Computed values

Li6O5PCl (F-43m) by GW (G₀W₀@r2SCAN) → calculated band gap 9.01 eV
AlV12As3 (Pmmm) by DFT-r2SCAN → resistivity times mean free path along worst axis 14.8 ×10⁻¹⁶ Ω m²
Pt2Ti4O (Fd-3m) by DFT-r2SCAN → electrons per atom (filled shells, Ti 3d) 2.8, band centre from the Fermi level (filled shells, Ti 3d) -2.38 eV, electrons per atom (filled shells, Pt 5d) 8.8, band centre from the Fermi level (filled shells, Pt 5d) -4.49 eV, electrons per atom (filled shells, O 2p) 4.9, band centre from the Fermi level (filled shells, O 2p) -7.22 eV
BaP5 (P21/m) by r2SCAN+rVV10 → calculated band gap 0.00 eV
Ta3Ru4Sn (Pmmm) by DFT-r2SCAN → reflectance (450 nm) 55 %, reflectance (550 nm) 56 %, reflectance (633 nm) 51 %, reflectance (650 nm) 51 %
Nb3AgSe6 (P63/mcm) by DFT-r2SCAN → electrons per atom (filled shells, Ag 4d) 9.8, band centre from the Fermi level (filled shells, Ag 4d) -3.96 eV, electrons per atom (filled shells, Nb 4d) 4.1, band centre from the Fermi level (filled shells, Nb 4d) -2.71 eV, electrons per atom (filled shells, Se 4p) 4.4, band centre from the Fermi level (filled shells, Se 4p) -3.26 eV
1T-palladium disulfide (P-3m1) by r2SCAN+rVV10 → permittivity at 633 nm (ε1) 4.1, permittivity at 633 nm (ε2) 27
Bi2Sc4SbSe (P2/m) by r2SCAN+rVV10 → interband ε2 (0.5 eV) 6.7, interband ε2 (0.75 eV) 9.4, interband ε2 (1 eV) 11, interband ε2 (1.25 eV) 12, interband ε2 (1.5 eV) 13, interband ε2 (2 eV) 12
InPt2U2 (P4/mbm) by DFT-r2SCAN → formation energy -0.80 eV/atom
FeMg2O4 (Cmmm) by r2SCAN+U → gap slope with pressure 10.7 meV/GPa, calculated gap slope with log volume -1.42 eV, calculated least direct gap slope with log volume -1.37 eV, log moment slope with log volume 0.43, hydrostatic bulk modulus 133 GPa
CuPdCaSr (Amm2) by DFT-r2SCAN → unscreened plasma energy of free electrons 4.06 eV, least unscreened plasma energy over polarisations 3.29 eV, lowest plasmon 6.51 eV, plasmonic quality −ε1/ε2 at 633 nm 0.50, sunlight absorbed by an opaque piece 44 %, daylight through a 10 nm film 41 %
antimony trisulfide (Sb2S3) (P21/m) by r2SCAN+rVV10 → hole mass (along b) 0.17 m_e, hole mass (at 13° from a) 0.77 m_e, hole mass (at 13° from the normal to the ab plane) 3.2 m_e
Y4Fe3B6 (C2/m) by DFT-r2SCAN (remark: metallic, and in good metals electrons carry most of the heat) → bulk over shear modulus 2.34, longitudinal sound speed 5.46 km/s, transverse sound speed 2.85 km/s, mean sound speed 3.18 km/s, Debye temperature 394 K, minimum lattice thermal conductivity 1.1 W/(m K)
NaSrMnH6 (F-43m) by r2SCAN shifted to the HSE06 gap → onset of direct absorption at 10 per μm 5.75 eV, direct absorption at 589 nm 0.00 per μm, efficiency of an ideal solar cell 0.5 μm thick by direct absorption 3.4 %
EuFr2F4 (I4/mmm) by DFT-r2SCAN → volume 24.9 Å³/atom
IrNbGe (Pnma) by DFT-r2SCAN → resistivity times mean free path along worst axis 65.3 ×10⁻¹⁶ Ω m²
PtAc4LiO8 (Cmmm) by r2SCAN shifted to the HSE06 gap → refractive index at 589 nm (along a) 1.65, refractive index at 589 nm (along b) 2.17, refractive index at 589 nm (along c) 1.78
Zr2MgO5 (Cmcm) by DFT-r2SCAN → gap slope with pressure 12.6 meV/GPa, calculated gap slope with log volume -1.93 eV, calculated least direct gap slope with log volume -1.68 eV, hydrostatic bulk modulus 153 GPa
Pu2PbCs3O9 (Cm) by DFT-r2SCAN → effective density of valence states at 300 K 3.2e+20 per cm³, distance to the next valence band of its spin 0.25 eV, distance to the valence top of the other spin 0.34 eV
SrPdSnSb (Cmcm) by r2SCAN+rVV10 → quadrupole coupling size (Pd) 20.2 MHz, highest NQR line (Pd) 5.83 MHz, field gradient Vzz (Sn) -14.3 ×10²¹ V/m², field gradient's asymmetry (Sn) 0.04, field gradient Vzz (Sb) 27.2 ×10²¹ V/m², field gradient's asymmetry (Sb) 0.84
C11H11NO5Zn (P21) by r2SCAN+rVV10 → mean Bader charge (N) -1.11 e, mean Bader charge (H) 0.15 e, mean Bader charge (Zn) 1.33 e, mean Bader charge (C) 0.40 e, mean Bader charge (O) -1.24 e
NbMgYBaO6 (P1) by r2SCAN shifted to the HSE06 gap → refractive index at 589 nm (at 60° from b) 2.08, refractive index at 589 nm (at 23° from c) 2.10, refractive index at 589 nm (at 30° from a) 2.11
MnAgK2Br5 (Cmc21) by r2SCAN+U+rVV10 → nearest neighbours (Mn–Br) 2.60 Å, nearest neighbours (Ag–Br) 2.64 Å, nearest neighbours (K–Br) 3.18 Å
antifluorite potassium hexabromoplatinate(IV) by r2SCAN+rVV10 → bulk modulus 20 GPa; vs observed: bulk modulus = 15.2 GPa